Compound, Symmetry, Case, Method, Remark, E_form [eV atom⁻¹]
PdNi₄Cu₄, I4/mmm, -, r2SCAN+rVV10, doubtful: it includes the strain energy of another functional's geometry, 0.04
W₅Ag₂, C2/m, -, PET-OMAD-S (machine-learned potential), -, 0.32
Mg₂Sc₂Ir₄B, I4/mmm, -, optB88-vdW, doubtful: it includes the strain energy of another functional's geometry, -0.66
SrCaRuCuZn₆, Cm, -, DFT-LDA, doubtful: it includes the strain energy of another functional's geometry, -0.09
Ga2BN3, Amm2, -, rev-vdW-DF2, -, -0.53
NbW₂Mo₈, C2/m, -, PET-OMat-S (machine-learned potential), -, -0.04
MnNiV2O7, C2, -, r²SCAN, not the ground state, -2.23
YFe₄As₂, P4₂/mnm, -, MS-PBEl, doubtful: it includes the strain energy of another functional's geometry, -0.38
Na2SnI2Cl2, Cmmm, -, PET-OMat-S (machine-learned potential), -, -1.34
Fe₃Al₂B₂, Cmmm, -, GGA-PBEsol, -, -0.44
CaTaNbRu₃, I4/mmm, -, SevenNet-l3i5 (machine-learned potential), -, -0.26
Cs4RuO4, I4/m, -, r2SCAN+D3(BJ), not the ground state; doubtful: it includes the strain energy of another functional's geometry, -1.39
KAg₃ZrS₄, P4̄3m, -, DFT-LDA, -, -0.85
VIr2Al8, Immm, -, GGA-PBEsol, -, -0.55
ordered Ga₀.₇₅Al₀.₁₂₅In₀.₁₂₅As₀.₇₅Sb₀.₂₅, Pm, -, r²SCAN, -, -0.38
Zn₂GaPN₄, I4̄, -, PET-MAD-S 1.6 (machine-learned potential), -, -0.63
RuSn₈, P6̄2m, -, r²SCAN, -, 0.09
ScInS2, P63/mmc, -, HSE, -, -1.47
ordered Ba₀.₂₅Sr₀.₇₅Se₀.₇₅Te₀.₂₅, Pmmm, -, MACE-MPA-0 (machine-learned potential), -, -1.98
LaZn2GaGe, Imm2, -, SevenNet-l3i5 (machine-learned potential), -, -0.50
SrPdP, I4₁md, -, r²SCAN, -, -1.11
Al₃Sc₆In₂GaN₁₂, P1̄, -, r2SCAN+rVV10, doubtful: it includes the strain energy of another functional's geometry, -1.45
NbMoS₄, Cm, "2D slab, 1 ML", PET-OMAD-S (machine-learned potential), doubtful: it includes the strain energy of another functional's geometry, -1.05
BaCa₂Mg, P4/mmm, -, MS-PBEl, doubtful: it includes the strain energy of another functional's geometry, 0.01